Simulation summary

1. Pd2Nb3 (space group I4/mmm, tetragonal): PBEsol average volume per atom 16.1 Å³/atom
2. Zn4BeS4Te (space group R3m, rhombohedral): HSE06 E_form -0.84 eV/atom
3. ordered Ba0.5Ca0.5AgSn (space group Imm2, orthorhombic), -2.25% biaxial strain in the (100) plane: PBEsol (remark: without LO-TO splitting) top zone-centre optical mode 164 cm-1
4. ordered BCl1.5I1.5 (space group Pm, monoclinic), at 4.5 GPa: PET-OMat-S+D3(BJ) (machine-learned potential) (remark: without LO-TO splitting) top zone-centre optical mode 910 cm-1
5. Nb2ZrN3 (space group P4/nmm, tetragonal): r2SCAN D_calc 7.887 g/cm^3, mean nearest-neighbour (NN) spacing 2.214 Å, unit-cell parameter a 3.138 Å, c-axis length 13.64 Å, mean distance between the niobium site and the 6 closest atoms 2.241 Å
6. AgCuSe4O10 (space group P-1, triclinic): LDA+U average volume per atom 12.5 Å³/atom
7. Y3Sc2GaN6 (space group Cmmm): PBEsol (remark: doubtful: the gap is so narrow that the bands may be inverted) direction-averaged hole mass mh (harmonic mean) 0.261 m_0
8. ordered LaRuSi0.75Ge0.25 (space group I4mm, tetragonal): HISS average volume per atom 21.7 Å³/atom